DFT results

crystal	space group	system	functional	result
monoclinic Pt4Sn	C2/c, #15	V_Sn^{0}, 30-atom simulation cell	r2SCAN+SOC	density of states within about 0.4 eV of the Fermi energy 0.642 states/eV per atom
La3Bi2Te	Immm	neutral Bi-on-Te antisite, 30-atom cell	HSE06	density of states within about 0.4 eV of the Fermi energy 0.308 states/eV per atom
rhombohedral La6IrCoPt2	R3, #146	La_Pt^{0} (next to 1 Ir and 6 La), 30-atom simulation cell	PBEsol	density of states within about 0.4 eV of the Fermi energy 0.903 states/eV per atom
orthorhombic La2Ir5B4	Fmmm, #69	Ru_Ir (site 2 of 3), 1 out of 15	OFR2	density of states within about 0.4 eV of the Fermi energy 0.244 states/eV per atom
Ti3AlC	Cmcm	N substituting for C, 1 in 6	r2SCAN+D3(BJ)-ATM	density of states within about 0.4 eV of the Fermi energy 0.615 states/eV per atom
orthorhombic Ti3CS	Cmcm, #63	O_i^{0}, 30-atom simulation cell	r2SCAN+D3(BJ)-ATM	density of states within about 0.4 eV of the Fermi energy 0.422 states/eV per atom
HfMoN	P4/nmm	-	optB88-vdW	density of states within about 0.4 eV of the Fermi energy 0.401 states/eV per atom
tetragonal NbAu2	I4/mmm, #139	-	LDA	density of states within about 0.4 eV of the Fermi energy 0.698 states/eV per atom
orthorhombic Fe3Co4NiB4	Cmm2, #35	Zn_Fe (next to 4 B, 8 Co, 1 Fe and 2 Ni), 1 out of 9	HSE06	density of states within about 0.4 eV of the Fermi energy 0.228 states/eV per atom; spin polarisation of the electronic states near the Fermi level -2.89 %; total magnetization of the cell 38.81 μB; maximum local spin moment 2.940 μB
monoclinic CaY2ZrP4	P2/m, #10	Ti_Y (site 2 of 2), 1 out of 8	HSEsol	density of states within about 0.4 eV of the Fermi energy 0.114 states/eV per atom
orthorhombic ZrWSi	Pnma, #62	-	r2SCAN	density of states within about 0.4 eV of the Fermi energy 0.386 states/eV per atom
orthorhombic Zr5Al2Sb	Fmmm, #69	V_Zr^{0} (14-fold site), 32-atom simulation cell	MS-PBEl	density of states within about 0.4 eV of the Fermi energy 0.982 states/eV per atom
φ-AgIn2	I4/mcm	As substituting for In, 1 in 16	LDA	density of states within about 0.4 eV of the Fermi energy 0.375 states/eV per atom
Mg2YPt9	P4/mmm	Ca substituting for Mg, 1 in 4	TM	density of states within about 0.4 eV of the Fermi energy 0.761 states/eV per atom
trigonal Hf4In2BN	P-3m1, #164	-	SCAN+rVV10	density of states within about 0.4 eV of the Fermi energy 0.355 states/eV per atom
TiCuAl	P-6m2	neutral Al-on-Cu antisite, 36-atom cell	r2SCAN	density of states within about 0.4 eV of the Fermi energy 0.652 states/eV per atom